Computed values

perovskite yttrium scandate, +0.5% strain applied along the [100] axis by DD-PBE0 -> calculated min. direct gap 6.602 eV, median optical transition energy 10.58 eV
tetragonal Cu2Co5Cr (space group I4/mmm) by DFT-r2SCAN (remark: doubtful) -> DOS within ~0.2 eV of EF 0.697 states/eV per atom, spin polarization near the Fermi level -59.38 %, Voigt–Reuss–Hill shear modulus 51.56 GPa, Hill-averaged Young's modulus 140.9 GPa, elastic stiffness constant C11 204.7 GPa, elastic stiffness constant C12 202.9 GPa